## Ru6CoAl in Pm-3
r²SCAN results
remark: doubtful
net spin moment: 0.7 μB/atom

## Na3SeO4F in I4/mcm
CAM-B3LYP results
calculated direct band gap: 8.937 eV